- gas-phase ligand exchange Cu(dmap)2 + AlH(CH3)2 → CuH(dmap) + Al(dmap)(CH3)2, dmap: 1-dimethylamino-2-propoxide: transition-state theory with Eckart tunneling on ωB97M-V//ωB97X-D3(BJ) (remark: not checked against measurements; in ωB97M-V at 300 °C it's limited by collisions, so only an upper bound; overstated, as the saddle lies below the reactants; the pair may be trapped as a complex) log10(k∞/cm³ molecule⁻¹ s⁻¹) at 100 °C -9.5, log10(k∞/cm³ molecule⁻¹ s⁻¹) at 200 °C -9.4, log10(k∞/cm³ molecule⁻¹ s⁻¹) at 300 °C -9.4, log10(k∞/cm³ molecule⁻¹ s⁻¹) at 400 °C -9.4
- an extra Ti atom in amorphous Cu50Zr50, relaxed from the largest voids, mean over sites: r2SCAN meta-GGA (remark: this method missed its lab check; a learned potential made the glass; single hops understate the barrier to diffusion) lowest single-hop migration barrier 0.70 eV
- the gas-phase dissociative ionization e⁻ + MoF5(NiPr2) → MoF5⁺ + NiPr2 + 2 e⁻: r²SCAN-D4//ωB97X-D3(BJ) (remark: not checked against measurements) thermochemical threshold Eth(0 K) 11.86 eV
- clean (100) surface of CaO, reaction Ca* + CH3OH(g) → Ca(OCH3)* + H* (on O) at a top Ca atom (originally bonded to 5 O), 1.37 nm² supercell: RPBE//r²SCAN+rVV10 (remark: not checked against measurements) ligand uptake energy (negative = exothermic) -0.57 eV
- NH3 adsorbed on Ir(211) precovered with 9.1 NH per nm², 1.09 nm² cell: RPBE//rev-vdW-DF2 (remark: the same calculation in rev-vdW-DF2 missed its lab check on clean surfaces) surface binding energy of the adsorbate, Eb (negative if bound) -0.29 eV, change in adsorption energy relative to the clean surface (positive = weaker binding) 0.66 eV
- TiN (Fm-3m), free-standing 1.26 nm diameter [111] nanowire, 96 atoms per repeat, as Ti48N48, 300 K, current along the wire: r2SCAN meta-GGA (remark: not checked against measurements; magnetic here, unlike the bulk, perhaps spuriously) Sharvin conductance 5.02 G₀, ballistic conductance per unit area 0.313 ×10¹⁵ S/m², ballistic conductance per unit area normalised by its bulk value 0.238, conductivity ratio σ/σ_bulk assuming equal, constant relaxation times 0.0794, ratio of majority-spin to total ballistic conductance 51 %
- Si(111), with one OH on each top Si atom, band of the antisymmetric Si-C stretch of CH3 bonded to Si (mixed with the rock of CH3 bonded to Si; 2 modes per cell) at the reacting site after the step O-H* + SiMe3(NMe2) → O-SiMe3* + HNMe2, 1.2 nm² cell: rev-vdW-DF2 (remark: an idealized termination; the product may have lower forms) bond length averaged over the stretching bonds 1.873 Å
- dissociation of adsorbed CHCHCCHCH2CHC into adsorbed CCHCH2CHCCHC and H on Pt(111): harmonic transition-state theory on rev-vdW-DF2 (remark: this method missed its lab check on barriers) base-10 logarithm of the forward reaction rate constant in s⁻¹ at 200 °C 5.3, base-10 logarithm of the forward reaction rate constant in s⁻¹ at 300 °C 6.7, base-10 logarithm of the forward reaction rate constant in s⁻¹ at 400 °C 7.7, log10 of the reverse rate constant in s⁻¹ at 300 °C, per site at unit coverages 7.3
- SiO2 on (111) silicon, O atom (bonded to 2 Si at 1.62 to 1.66 Å with an angle of 135°; 3.5 Å from the defect's centre; 0.5 Å into the amorphous SiO2 from the interface) at a Si dangling bond (backed by three Si, a centre of the Pb family) (charge -1; 0.7 Å into the Si from the interface) in a stack: PBEsol ΔSCF on HSE06 geometries (remark: atoms' shifts narrowly missed their lab check; one small model of the interface) O 1s binding energy shift relative to the average inside the defect-free amorphous SiO2 -1.49 eV, initial-state component of the O 1s binding-energy shift, referenced to the average peak position inside the pristine a-SiO2 -0.30 eV, core-hole relaxation contribution to the O 1s chemical shift vs. the defect-free a-SiO2 interior average -1.19 eV
- α-cristobalite SiO2(101) slab with 4.9 single Si–OH groups per square nanometer of surface, reaction Si-O-H* + GaMe3 → Si-O-GaMe2* + CH4 (next cycle's ligand exchange; following O-H* + SiCl4 → O-SiCl3* + HCl and then O-SiCl3* + H2O → O-SiCl2(OH)* + HCl and then O-SiCl2(OH)* + H2O → O-SiCl(OH)2* + HCl and then O-SiCl(OH)2* + H2O → O-Si(OH)3* + HCl; the grafted Si is bonded to one O of the surface), cell area 1.63 nm²: HSE06-D3(BJ)//r²SCAN+rVV10 (remark: not checked against measurements) reactant adsorption energy (negative if bound) -0.84 eV, overall reaction energy ΔE (isolated reactants → isolated products) -1.45 eV, E_rxn at the preferred site among those considered (non-interacting reactants to non-interacting products) -1.68 eV, energy of the adsorbed products relative to the separated reactants, prior to desorption -1.57 eV, desorption energy of the gas-phase product 0.12 eV
- aqueous cleavage of the Si-N bond of SiCl(OH)2-NHSiH3 (a cluster model of nitride with leftover Cl) by OH⁻ with N(CH3)4⁺, 3 additional explicit water molecules, 1 M preassociated etchant, associative pathway: ωB97M-V/C-PCM//B3LYP-D4 (remark: this method missed its lab check) relative Gibbs energy of the pre-reactive complex (25 °C, separated reactants as zero) -41.7 kJ/mol, first transition-state free energy with respect to infinitely separated reactants (silicon–oxygen bond formation and hydrogen transfer, 25 °C) 19.7 kJ/mol, relative free energy ΔG of the adduct IM1 at 25 °C (separated reactants taken as zero) -45.4 kJ/mol, TS2 free energy referenced to the free reactants (H-transfer step, T = 25 °C) 29.4 kJ/mol, Gibbs free energy of the second intermediate (adduct) relative to the separated reactants at 25 °C -0.6 kJ/mol, free energy of the third transition state (Si-N bond breaking) with respect to the isolated reactants at 25 °C 0.8 kJ/mol
- the reactant complex of the gas-phase protolysis GeCl3OH + H2O → GeCl2(OH)2 + HCl, singlet: ωB97X-D3(BJ) entropy difference ΔS vs. free reactants (298 K, 1 bar) -131.6 J/(mol K), sum of Hirshfeld atomic charges Σq over the fragment from reactant 1 -0.09 e